Simulation summary

Zn6ScHfN6 in P-3m1 | r2SCAN | magnetization M: 0.00 μ_B/atom
LiBeSb in P6<sub>3</sub>mc | r2SCAN | magnetization M: 0.00 μ_B/atom